First-principles data

Compound	Space group	Case	Method	Net magnetic moment [μB/atom]
Fe2Ni5	C2/m	+1.5% biaxial strain in the (001) plane	GGA-PBE	1.21
tetragonal Ba2TiMnO6	P4/mmm, No. 123	fixed Sr2TiMnO6 cell	GGA-PBEsol	0.30